Crystal; Space group; Functional; Remark; ω_max(Γ) [1/cm]
Mg2ZrAu4Ge; P4/mmm; HSE; without LO-TO splitting; 267
PtRuAl2; Fm-3m; r²SCAN; without LO-TO splitting; 334